DFT results

According to scalar-relativistic r2SCAN, an isolated neutral Si–Pb atom pair (lowest state identified, spin-unrestricted SCF) has an expectation value of S² (1.2 Å apart) of 0.00, an expectation value of S² (1.3 Å apart) of 0.00, an expectation value of S² (1.4 Å apart) of 0.00, an expectation value of S² (1.5 Å apart) of 0.00, an expectation value of S² (1.6 Å apart) of 0.00 and an expectation value of S² (1.8 Å apart) of 0.00.
According to scalar-relativistic r2SCAN, an isolated neutral Ne–Zn atom pair (lowest state identified, spin-unrestricted SCF) has an expectation value of S² (1 Å apart) of 0.00, an expectation value of S² (1.1 Å apart) of 0.00, an expectation value of S² (1.2 Å apart) of 0.00, an expectation value of S² (1.3 Å apart) of 0.00, an expectation value of S² (1.4 Å apart) of 0.00 and an expectation value of S² (1.5 Å apart) of 0.00.
According to scalar-relativistic r2SCAN, an isolated neutral H–Hf atom pair (lowest state identified, spin-unrestricted SCF) has an expectation value of S² (0.7 Å apart) of 0.91, an expectation value of S² (0.8 Å apart) of 0.93, an expectation value of S² (0.9 Å apart) of 0.98, an expectation value of S² (1 Å apart) of 1.03, an expectation value of S² (1.1 Å apart) of 1.10 and an expectation value of S² (1.2 Å apart) of 1.15.
According to scalar-relativistic r2SCAN, an isolated neutral Rb–Pd atom pair (lowest state identified, spin-unrestricted SCF) has an expectation value of S² (1.3 Å apart) of 0.75, an expectation value of S² (1.4 Å apart) of 0.75, an expectation value of S² (1.5 Å apart) of 0.75, an expectation value of S² (1.6 Å apart) of 0.75, an expectation value of S² (1.8 Å apart) of 0.75 and an expectation value of S² (2 Å apart) of 0.75.
According to scalar-relativistic r2SCAN, an isolated neutral O–Si atom pair (lowest state identified, spin-unrestricted SCF) has an expectation value of S² (0.35 Å apart) of 2.01, an expectation value of S² (0.4 Å apart) of 2.01, an expectation value of S² (0.45 Å apart) of 2.01, an expectation value of S² (0.5 Å apart) of 2.01, an expectation value of S² (0.6 Å apart) of 2.01 and an expectation value of S² (0.7 Å apart) of 2.02.
At the scalar-relativistic r2SCAN level, an isolated pair of neutral Br and Cd atoms (lowest electronic state found, spin-unrestricted) shows an expectation value of S² (2.2 Å apart) of 0.75 and an expectation value of S² (2.4 Å apart) of 0.75.
At the scalar-relativistic r2SCAN level, an isolated neutral Ni–Zn atom pair (lowest state identified, spin-unrestricted SCF) shows an expectation value of S² (2 Å apart) of 2.03 and an expectation value of S² (2.2 Å apart) of 2.03.
At the scalar-relativistic r2SCAN level, an isolated neutral Se–Sr atom pair (lowest state identified, spin-unrestricted SCF) shows an expectation value of S² (0.7 Å apart) of 2.00, an expectation value of S² (0.8 Å apart) of 2.00, an expectation value of S² (0.9 Å apart) of 2.00, an expectation value of S² (1 Å apart) of 2.00, an expectation value of S² (1.1 Å apart) of 2.00 and an expectation value of S² (1.2 Å apart) of 2.00.
At the scalar-relativistic r2SCAN level, an isolated neutral Ru–La atom pair (lowest state identified, spin-unrestricted SCF) shows an expectation value of S² (0.35 Å apart) of 0.75, an expectation value of S² (0.4 Å apart) of 0.75, an expectation value of S² (0.45 Å apart) of 0.75, an expectation value of S² (0.5 Å apart) of 0.75, an expectation value of S² (0.6 Å apart) of 8.81 and an expectation value of S² (0.7 Å apart) of 1.76.
According to scalar-relativistic r2SCAN, an isolated neutral He–I atom pair (lowest state identified, spin-unrestricted SCF) has an expectation value of S² (0.35 Å apart) of 0.75, an expectation value of S² (0.4 Å apart) of 0.75, an expectation value of S² (0.45 Å apart) of 0.75, an expectation value of S² (0.5 Å apart) of 0.75, an expectation value of S² (0.6 Å apart) of 0.75 and an expectation value of S² (0.7 Å apart) of 0.75.
According to scalar-relativistic r2SCAN, an isolated neutral Pd–Cs atom pair (lowest state identified, spin-unrestricted SCF) has an expectation value of S² (0.8 Å apart) of 3.76, an expectation value of S² (0.9 Å apart) of 0.76, an expectation value of S² (1 Å apart) of 0.76, an expectation value of S² (1.1 Å apart) of 0.75, an expectation value of S² (1.2 Å apart) of 0.75 and an expectation value of S² (1.3 Å apart) of 0.75.
At the scalar-relativistic r2SCAN level, an isolated pair of neutral B and Si atoms (lowest electronic state found, spin-unrestricted) shows an expectation value of S² (0.3 Å apart) of 0.78, an expectation value of S² (0.35 Å apart) of 0.78, an expectation value of S² (0.4 Å apart) of 0.77, an expectation value of S² (0.45 Å apart) of 0.76, an expectation value of S² (0.5 Å apart) of 0.76 and an expectation value of S² (0.6 Å apart) of 0.76.
According to scalar-relativistic r2SCAN, an isolated neutral S–Cs atom pair (lowest state identified, spin-unrestricted SCF) has an expectation value of S² (1.2 Å apart) of 0.75, an expectation value of S² (1.3 Å apart) of 0.75, an expectation value of S² (1.4 Å apart) of 0.75, an expectation value of S² (1.5 Å apart) of 0.75, an expectation value of S² (1.6 Å apart) of 0.75 and an expectation value of S² (1.8 Å apart) of 0.75.
According to scalar-relativistic r2SCAN, an isolated neutral Li–Mn atom pair (lowest state identified, spin-unrestricted SCF) has an expectation value of S² (1.3 Å apart) of 6.20, an expectation value of S² (1.4 Å apart) of 6.22, an expectation value of S² (1.5 Å apart) of 6.23, an expectation value of S² (1.6 Å apart) of 6.26, an expectation value of S² (1.8 Å apart) of 6.35 and an expectation value of S² (2 Å apart) of 6.46.
At the scalar-relativistic r2SCAN level, an isolated neutral Ti–Re atom pair (lowest state identified, spin-unrestricted SCF) shows an expectation value of S² (0.3 Å apart) of 3.77, an expectation value of S² (0.35 Å apart) of 3.76, an expectation value of S² (0.4 Å apart) of 0.75, an expectation value of S² (0.45 Å apart) of 0.76, an expectation value of S² (0.5 Å apart) of 0.75 and an expectation value of S² (0.6 Å apart) of 0.75.
At the scalar-relativistic r2SCAN level, an isolated neutral W–Bi atom pair (lowest state identified, spin-unrestricted SCF) shows an expectation value of S² (1 Å apart) of 0.75, an expectation value of S² (1.1 Å apart) of 0.75, an expectation value of S² (1.2 Å apart) of 0.75, an expectation value of S² (1.3 Å apart) of 0.78, an expectation value of S² (1.4 Å apart) of 0.82 and an expectation value of S² (1.5 Å apart) of 0.94.
At the scalar-relativistic r2SCAN level, an isolated pair of neutral Li and Ne atoms (lowest electronic state found, spin-unrestricted) shows an expectation value of S² (0.25 Å apart) of 0.75, an expectation value of S² (0.3 Å apart) of 0.75, an expectation value of S² (0.35 Å apart) of 0.75, an expectation value of S² (0.4 Å apart) of 0.75, an expectation value of S² (0.45 Å apart) of 0.75 and an expectation value of S² (0.5 Å apart) of 0.76.
According to scalar-relativistic r2SCAN, an isolated neutral Ga–Pd atom pair (lowest state identified, spin-unrestricted SCF) has an expectation value of S² (1.3 Å apart) of 0.76, an expectation value of S² (1.4 Å apart) of 0.76, an expectation value of S² (1.5 Å apart) of 0.76, an expectation value of S² (1.6 Å apart) of 0.76, an expectation value of S² (1.8 Å apart) of 0.76 and an expectation value of S² (2 Å apart) of 0.76.
According to scalar-relativistic r2SCAN, an isolated pair of neutral H and Cl atoms (lowest electronic state found, spin-unrestricted) has an expectation value of S² (0.6 Å apart) of 0.00, an expectation value of S² (0.7 Å apart) of 0.00, an expectation value of S² (0.8 Å apart) of 0.00, an expectation value of S² (0.9 Å apart) of 0.00, an expectation value of S² (1 Å apart) of 0.00 and an expectation value of S² (1.1 Å apart) of 0.00.
At the scalar-relativistic r2SCAN level, an isolated pair of neutral Al and Fe atoms (lowest electronic state found, spin-unrestricted) shows an expectation value of S² (0.15 Å apart) of 0.76, an expectation value of S² (0.2 Å apart) of 0.76, an expectation value of S² (0.25 Å apart) of 0.76, an expectation value of S² (0.3 Å apart) of 0.75, an expectation value of S² (0.35 Å apart) of 0.75 and an expectation value of S² (0.4 Å apart) of 0.76.
At the scalar-relativistic r2SCAN level, an isolated neutral Ne–Ca atom pair (lowest state identified, spin-unrestricted SCF) shows an expectation value of S² (0.4 Å apart) of 2.00, an expectation value of S² (0.45 Å apart) of 2.00, an expectation value of S² (0.5 Å apart) of 2.62, an expectation value of S² (0.6 Å apart) of 2.00, an expectation value of S² (0.7 Å apart) of 2.00 and an expectation value of S² (0.8 Å apart) of 2.00.
At the scalar-relativistic r2SCAN level, an isolated neutral Li–Mo atom pair (lowest state identified, spin-unrestricted SCF) shows an expectation value of S² (0.1 Å apart) of 3.75, an expectation value of S² (0.125 Å apart) of 3.75, an expectation value of S² (0.15 Å apart) of 3.75, an expectation value of S² (0.2 Å apart) of 3.75, an expectation value of S² (0.25 Å apart) of 3.75 and an expectation value of S² (0.3 Å apart) of 3.75.
According to scalar-relativistic r2SCAN, an isolated neutral In–Cs atom pair (lowest state identified, spin-unrestricted SCF) has an expectation value of S² (1.4 Å apart) of 2.02, an expectation value of S² (1.5 Å apart) of 2.01, an expectation value of S² (1.6 Å apart) of 2.01, an expectation value of S² (1.8 Å apart) of 2.01, an expectation value of S² (2 Å apart) of 2.01 and an expectation value of S² (2.2 Å apart) of 2.01.
According to scalar-relativistic r2SCAN, an isolated neutral Mg–Ar atom pair (lowest state identified, spin-unrestricted SCF) has an expectation value of S² (0.4 Å apart) of 1.00, an expectation value of S² (0.45 Å apart) of 2.34, an expectation value of S² (0.5 Å apart) of 2.00, an expectation value of S² (0.6 Å apart) of 2.00, an expectation value of S² (0.7 Å apart) of 0.00 and an expectation value of S² (0.8 Å apart) of 0.00.
At the scalar-relativistic r2SCAN level, an isolated neutral Li–Co atom pair (lowest state identified, spin-unrestricted SCF) shows an expectation value of S² (0.3 Å apart) of 0.00, an expectation value of S² (0.35 Å apart) of 0.00, an expectation value of S² (0.4 Å apart) of 0.00, an expectation value of S² (0.45 Å apart) of 0.00, an expectation value of S² (0.5 Å apart) of 0.00 and an expectation value of S² (0.6 Å apart) of 0.00.
According to scalar-relativistic r2SCAN, an isolated neutral Kr–Bi atom pair (lowest state identified, spin-unrestricted SCF) has an expectation value of S² (2.4 Å apart) of 0.75, an expectation value of S² (2.6 Å apart) of 3.75, an expectation value of S² (2.8 Å apart) of 3.75, an expectation value of S² (3 Å apart) of 3.75, an expectation value of S² (3.25 Å apart) of 3.75 and an expectation value of S² (3.5 Å apart) of 3.75.
According to scalar-relativistic r2SCAN, an isolated neutral S–In atom pair (lowest state identified, spin-unrestricted SCF) (remark: the basis may hold a barely bound electron too tightly) has an expectation value of S² (0.45 Å apart) of 0.75.
At the scalar-relativistic r2SCAN level, an isolated pair of neutral Na and Hf atoms (lowest electronic state found, spin-unrestricted) shows an expectation value of S² (2 Å apart) of 3.80, an expectation value of S² (2.2 Å apart) of 3.81, an expectation value of S² (2.4 Å apart) of 3.81, an expectation value of S² (2.6 Å apart) of 3.89 and an expectation value of S² (2.8 Å apart) of 3.89.
At the scalar-relativistic r2SCAN level, an isolated pair of neutral Cl and Zn atoms (lowest electronic state found, spin-unrestricted) shows an expectation value of S² (1.8 Å apart) of 0.75 and an expectation value of S² (2 Å apart) of 0.75.
At the scalar-relativistic r2SCAN level, an isolated neutral O–Ge atom pair (lowest state identified, spin-unrestricted SCF) shows an expectation value of S² (0.15 Å apart) of 2.00, an expectation value of S² (0.2 Å apart) of 2.00, an expectation value of S² (0.25 Å apart) of 2.00, an expectation value of S² (0.3 Å apart) of 0.00, an expectation value of S² (0.35 Å apart) of 0.00 and an expectation value of S² (0.4 Å apart) of 0.00.
At the scalar-relativistic r2SCAN level, an isolated neutral He–Pd atom pair (lowest state identified, spin-unrestricted SCF) shows an expectation value of S² (0.7 Å apart) of 0.00, an expectation value of S² (0.8 Å apart) of 0.00, an expectation value of S² (0.9 Å apart) of 0.00, an expectation value of S² (1 Å apart) of 0.00, an expectation value of S² (1.1 Å apart) of 0.00 and an expectation value of S² (1.2 Å apart) of 0.00.
According to scalar-relativistic r2SCAN, an isolated neutral O–Zn atom pair (lowest state identified, spin-unrestricted SCF) has an expectation value of S² (0.4 Å apart) of 0.00, an expectation value of S² (0.45 Å apart) of 0.00, an expectation value of S² (0.5 Å apart) of 0.00, an expectation value of S² (0.6 Å apart) of 0.00, an expectation value of S² (0.7 Å apart) of 0.00 and an expectation value of S² (0.8 Å apart) of 0.00.